## amorphous SiO2 with 4.1 OH per nm², reaction O-[C4H12NSi]* + CoCp2 → O-Co(C5H5)* + [C4H12NSi]C5H5 (CoCp2 = bis(cyclopentadienyl)cobalt) at a full inhibitor layer of bis(dimethylamino)dimethylsilane (bound by SiMe2(NMe2)2 + H* → SiC4H12N* + C2H7N; 2.1 per nm²), less one molecule per cell,, 1.45 nm² cell, gas at 10 Pa
transition-state theory on rev-vdW-DF2//r2SCAN+rVV10 results
remark: not checked against measurements; from a constrained structure, not a true saddle; one patch of a glass that a learned potential made; the final products' energy is unknown; the reference layer relaxed to a lower form; the slab has a lower form; with estimated vibrations
log10(r_net / s⁻¹) per site at 150 °C, competing reactions neglected: -33.3
log10(r_net / s⁻¹) per site at 250 °C, competing reactions neglected: -27.1
log10(r_net / s⁻¹) per site at 350 °C, competing reactions neglected: -22.9

## clean TiN(100) surface, reaction [C6H5N]H* + MoCp2H2 → [C6H5N]MoH(C5H5)2* + H2 (MoCp2H2 = bis(cyclopentadienyl)dihydridomolybdenum) at a full inhibitor layer of aniline (bound by aniline → C6H6N* + ½ H2; 4.5 per nm²), less one molecule per cell,, 1.78 nm² cell, gas at 10 Pa
transition-state theory on rev-vdW-DF2//r2SCAN+rVV10 results
remark: not checked against measurements; a higher saddle may lie on the way; a spectator ligand has slipped on or left its metal; an unconfirmed saddle; other bonds change too; with estimated vibrations
log10(r_net / s⁻¹) per site at 150 °C, competing reactions neglected: -39.1
log10(r_net / s⁻¹) per site at 250 °C, competing reactions neglected: -31.8
log10(r_net / s⁻¹) per site at 350 °C, competing reactions neglected: -26.8

## amorphous Si₃N₄ surface with 4.3 NH₂ nm⁻² and 4.3 NH nm⁻², reaction N-H* + Hf(OiPr)4 → N-Hf(OiPr)3* + iPrOH (Hf(OiPr)4 = tetraisopropoxohafnium) at a full inhibitor layer of acetylacetone (enol) (bound by Hacac + NH2* → C5H7O2* + NH3; 3.4 per nm²), 1.16 nm² cell, gas at 10 Pa
transition-state theory on HSE06-D3(BJ)//r2SCAN+rVV10 results
remark: not checked against measurements; crowded by its periodic images; from a constrained structure, not a true saddle; its edge-sharing tetrahedra may be unusually reactive; one patch of a glass that a learned potential made; the final products' energy is unknown; the slab has a lower form; with estimated vibrations
log10(r_net / s⁻¹) per site at 150 °C, competing reactions neglected: -59.2
log10(r_net / s⁻¹) per site at 250 °C, competing reactions neglected: -49.1
log10(r_net / s⁻¹) per site at 350 °C, competing reactions neglected: -42.2

## clean Ru(0001) surface, reaction RuCp2 → C10H9Ru* + H* (by C-H scission; RuCp2 = bis(cyclopentadienyl)ruthenium), 1.01 nm² cell, gas at 10 Pa
transition-state theory on optB88-vdW//r2SCAN+rVV10 results
remark: r2SCAN+rVV10 missed its lab check on sticking probabilities; a higher saddle may lie on the way; assumes that the H is carried off; crowded by its periodic images; the adsorbed molecule has a nearly broken bond
log10(r_net / s⁻¹) per site at 150 °C, competing reactions neglected: 4.2
log10(r_net / s⁻¹) per site at 250 °C, competing reactions neglected: 4.2
log10(r_net / s⁻¹) per site at 350 °C, competing reactions neglected: 4.1
log10(r_net / s⁻¹) per site at 450 °C, competing reactions neglected: 4.1

## clean W(110) surface, reaction [C4H12NSi]* + Zr(NMe2)4 → NMe2* + [C4H12NSi]Zr(NMe2)3* (Zr(NMe2)4 = tetrakis(dimethylamido)zirconium) at a full inhibitor layer of bis(dimethylamino)dimethylsilane (bound by SiMe2(NMe2)2 → SiC4H12N* + C2H6N*; 1.3 per nm²), 1.48 nm² cell, gas at 10 Pa
transition-state theory on rev-vdW-DF2//r2SCAN+rVV10 results
remark: not checked against measurements; from a constrained structure, not a true saddle; the final products' energy is unknown; with estimated vibrations
log10(r_net / s⁻¹) per site at 150 °C, competing reactions neglected: -35.0
log10(r_net / s⁻¹) per site at 250 °C, competing reactions neglected: -29.7
log10(r_net / s⁻¹) per site at 350 °C, competing reactions neglected: -26.0

## clean Cu(111) surface, reaction Hf(NMe2)4 → C8H23HfN4* + H* (by C-H scission; Hf(NMe2)4 = tetrakis(dimethylamido)hafnium) at a full inhibitor layer of butylamine (bound by BuNH2 → C4H10N* + ½ H2; 6.1 per nm²), less one molecule per cell,, 1.48 nm² cell, gas at 10 Pa
transition-state theory on r2SCAN+rVV10 results
remark: not checked against measurements; a product has no bond to the surface, and might desorb; assumes that the H is carried off; with estimated vibrations
log10(r_net / s⁻¹) per site at 150 °C, competing reactions neglected: -29.6
log10(r_net / s⁻¹) per site at 250 °C, competing reactions neglected: -25.0
log10(r_net / s⁻¹) per site at 350 °C, competing reactions neglected: -21.8

## amorphous HfO2 with 6.7 OH per nm², reaction [C4H9S]* + Hf(OtBu)4 → OtBu* + [C4H9S]Hf(OtBu)3 (Hf(OtBu)4 = tetrakis(tert-butoxo)hafnium) at a full inhibitor layer of butanethiol (bound by BuSH + OH* → C4H9S* + H2O; 3.3 per nm²), less one molecule per cell,, 1.19 nm² cell, gas at 10 Pa
transition-state theory on optB88-vdW//r2SCAN+rVV10 results
remark: not checked against measurements; crowded by its periodic images; in the adsorbed product the ligand only bridges to the surface; no saddle was found; one patch of a glass that a learned potential made; the products lie above the transition state; with estimated vibrations
log10(r_net / s⁻¹) per site at 150 °C, competing reactions neglected: -12.3
log10(r_net / s⁻¹) per site at 250 °C, competing reactions neglected: -9.6
log10(r_net / s⁻¹) per site at 350 °C, competing reactions neglected: -7.8

## a-Al₂O₃ with an OH site density of 7.2 sites/nm², reaction O-H* + HfCl4 → O-HfCl3* + HCl at a full inhibitor layer of ethanol (bound by EtOH + OH* → C2H5O* + H2O; 5.4 per nm²), less one molecule per cell,, 1.11 nm² cell, gas at 10 Pa
transition-state theory on HSE06-D3(BJ)//r2SCAN+rVV10 results
remark: not checked against measurements; one patch of a glass that a learned potential made; the slab has a lower form; with estimated vibrations
log10(r_net / s⁻¹) per site at 150 °C, competing reactions neglected: 2.2
log10(r_net / s⁻¹) per site at 250 °C, competing reactions neglected: 3.9
log10(r_net / s⁻¹) per site at 350 °C, competing reactions neglected: 4.0